Simulation summary

compound & symmetry & method & result \\
\hline
ThSb2 & P4/nmm & r²SCAN+rVV10 & permittivity at 633 nm (ε1) 8.9; permittivity at 633 nm (ε2) 12 \\
GeNb$_{3}$Ru$_{4}$ & R-3m & DFT-r2SCAN & mean Bader basin volume (Nb) 13.1 Å³; mean Bader basin volume (Ru) 17.2 Å³; mean Bader basin volume (Ge) 13.4 Å³ \\
K$_{3}$Rb$_{3}$S$_{2}$Te$_{4}$ & P-62m & r²SCAN+rVV10 & electrons per atom (filled shells, Te 5p) 4.8; band centre from the valence band top (filled shells, Te 5p) -1.59 eV; electrons per atom (filled shells, S 3p) 4.8; band centre from the valence band top (filled shells, S 3p) -2.27 eV \\
Ba4Sn2Bi5 & P2/m & r²SCAN+rVV10 & elastic constant (C11) 62.1 GPa; elastic constant (C12) 19.5 GPa; elastic constant (C13) 31.4 GPa; elastic constant (C22) 57.4 GPa; elastic constant (C23) 22.4 GPa; elastic constant (C33) 64.4 GPa \\
InK$_{2}$Te$_{4}$Tl & I-42m & r²SCAN+rVV10 & nearest neighbours (In–Te) 2.83 Å; nearest neighbours (Tl–Te) 2.89 Å; nearest neighbours (K–Te) 3.63 Å \\
Cd$_{5}$HgO$_{6}$ & C2/m & DFT-r2SCAN & permittivity at 633 nm (ε1) 7.3; permittivity at 633 nm (ε2) 2.5 \\
CoInRuSc & F-43m & DFT-r2SCAN & permittivity at 633 nm (ε1) 2.1; permittivity at 633 nm (ε2) 15 \\
C$_{2}$H$_{7}$N$_{3}$S & P2$_{1}$/c & r²SCAN+rVV10 & mean Bader charge (C) 0.62 e; mean Bader charge (H) 0.28 e; mean Bader charge (N) -0.99 e; mean Bader charge (S) -0.21 e \\
La$_{2}$Sb$_{4}$Sn & P-4m2 & r²SCAN+rVV10 & interband ε2 (0.5 eV) 78; interband ε2 (0.75 eV) 41; interband ε2 (1 eV) 18; interband ε2 (1.25 eV) 13; interband ε2 (1.5 eV) 13; interband ε2 (2 eV) 12 \\
InK$_{2}$O$_{12}$Pu$_{3}$ & C2 & DFT-r2SCAN & net spin moment (with spin-orbit coupling) 4.72 μB per formula unit \\
CuInVO5 & P21/c & r²SCAN+U & mean Bader charge (Cu) 1.28 e; mean Bader charge (In) 2.03 e; mean Bader charge (V) 2.29 e; mean Bader charge (O) -1.12 e \\
Ru$_{2}$ScV & P4/mmm & DFT-r2SCAN & absorption of a small sphere in water (400 to 700 nm) 7.3 μm²/μm³; absorption of a small sphere in water (700 to 1350 nm) 2.7 μm²/μm³ \\